First-principles data

Calculations on a hydrogen interstitial next to a nitrogen-for-oxygen substitution in m-HfO₂ (charge -1, spin 1/2, on the O site with 3 Hf at a mean 2.08 Å, about C1 symmetry, nucleus: Hf with 7 O at 2.08 to 2.25 Å, 3.26 Å from the atom with the most spin) with HSE06 (remark: this charge is never the stable one) yield a net spin on the atom (in its Voronoi cell) of 0.168 electrons, a net s spin on the atom (in its PAW sphere) of 0.001 electrons, a net p spin on the atom (in its PAW sphere) of 0.002 electrons and a net d spin on the atom (in its PAW sphere) of 0.143 electrons.
With r2SCAN on HSE06 geometries, we obtain for a nitrogen interstitial next to a carbon interstitial in diamond cubic Si (charge 0, spin 1/2, about Cs symmetry, nucleus: Si with 4 Si at 2.32 to 2.36 Å, 3.42 Å from the atom with the most spin, mean of 2 alike) a net spin on the atom (in its Voronoi cell) of 0.037 electrons.
With r2SCAN on HSE06 geometries, we obtain for a hydrogen interstitial next to a phosphorus-for-silicon substitution in quartz (O₂Si) (space group #154) (charge -1, spin 1/2, about C1 symmetry, nucleus: P with 1 H at 1.44 Å and 4 O at 1.67 to 1.77 Å, part of the defect and with the most spin) (remark: this charge is never the stable one) a net spin on the atom (in its Voronoi cell) of 0.511 electrons.
With r2SCAN on HSE06 geometries, we obtain for Cu on Si's site in zinc-blende SiGe (space group F-43m) (an ordered alloy, charge 0, spin 1/2, about Cs symmetry, nucleus: Si with 4 Ge at 2.39 to 2.41 Å, 6.04 Å from the atom with the most spin, mean of 2 alike) (remark: not the lowest state that a search found; not HSE06's ground state; probably depends on the cell's size; a mean over unlike nuclei or directions; sensitive to the k-mesh) a net spin on the atom (in its Voronoi cell) of 0.022 electrons.
With DD-PBE0 on HSE06 geometries, we obtain for a hydrogen interstitial next to a carbon-for-nitrogen substitution in N₂OSi₂ (space group #36) (charge -1, spin 1/2, about C1 symmetry, nucleus: Si with 1 O at 1.63 Å, 2 N at 1.73 to 1.75 Å and 1 C at 1.77 Å, 2.65 Å from the atom with the most spin) (remark: this charge is never the stable one) a net spin on the atom (in its Voronoi cell) of 0.027 electrons.
With PBEsol on HSE06 geometries, we obtain for F on C's site next to P on Si's site in 4H-SiC (space group P63mc) (4H polytype, charge +1, spin 1/2, on the hexagonal site of Si and the quasi-cubic site of C, about C1 symmetry, nucleus: Si with 4 C at 1.88 to 1.90 Å, 2.96 Å from the atom with the most spin) a net spin on the atom (in its Voronoi cell) of 0.026 electrons.
With r2SCAN on HSE06 geometries, we obtain for Fe on Ti's site in rutile TiO2 (space group P42/mnm) (charge -2, spin 2, about D2h symmetry, nucleus: Fe with 6 O at 2.04 to 2.10 Å, part of the defect and with the most spin) a net spin on the atom (in its Voronoi cell) of 3.700 electrons.
Calculations on a phosphorus-for-nitrogen substitution in beta-N₄Si₃ (charge +1, spin 1/2, on the N site with 3 Si at a mean 1.73 Å, about C3h symmetry, nucleus: Si with 4 N at 1.72 to 1.74 Å, 3.97 Å from the atom with the most spin, mean of 6 alike) with DD-PBE0 on HSE06 geometries (remark: this charge is never the stable one) yield a net spin on the atom (in its Voronoi cell) of 0.000 electrons.
Calculations on the hafnium vacancy in HfO₄Zr (space group #7) (polar orthorhombic phase, Hf and Zr in alternate (001) planes, charge -1, spin 1/2, about C1 symmetry, nucleus: Hf with 7 O at 2.08 to 2.29 Å, 2.98 Å from the atom with the most spin) with PBEsol on HSE06 geometries (remark: the state is in doubt) yield a net spin on the atom (in its Voronoi cell) of 0.009 electrons.
Calculations on the aluminum vacancy next to a germanium-for-aluminum substitution in alpha-Al₂O₃ (charge +1, spin 3/2, about C3 symmetry, nucleus: Al with 6 O at 1.79 to 2.04 Å, 1.94 Å from the atom with the most spin, mean of 3 alike) with PBEsol on HSE06 geometries (remark: a state with opposed spins is lower; the ground state is unsure) yield a net spin on the atom (in its Voronoi cell) of -0.005 electrons.
Calculations on a tungsten-for-gallium substitution in monoclinic Ga₂O₃ (charge +2, spin 1/2, on the Ga site with 6 O at a mean 2.00 Å, about Cs symmetry, nucleus: W with 6 O at 1.91 to 2.07 Å, part of the defect and with the most spin) with PBEsol on HSE06 geometries yield a net spin on the atom (in its Voronoi cell) of 0.697 electrons.
With PBEsol on HSE06 geometries, we obtain for an oxygen divacancy in monoclinic O₂Zr (charge -1, spin 1/2, on the O site with 4 Zr at a mean 2.21 Å and the O site with 4 Zr at a mean 2.21 Å, about Ci symmetry, nucleus: Zr with 6 O at 2.05 to 2.29 Å, 3.36 Å from the atom with the most spin, mean of 2 alike) a net spin on the atom (in its Voronoi cell) of 0.073 electrons.